At the B3LYP level, Ge2Mg2S3Te (Cm, no. 8) shows an onset of strong absorption (10 per μm) of 2.692 eV, a reflectance at 589 nm of 31.77 %, a refractive index at 589 nm of 3.582, an extinction coefficient at 589 nm of 0.047, a refractive index at 193 nm of 1.936 and an extinction coefficient at 193 nm of 2.064.